At the r2SCAN level, BaSr2Au8Sn3 in Pnnm (slab: large) (remark: −2.63 eV on another face) shows a *HCOO adsorption energy ΔE from r2SCAN of -2.99 eV.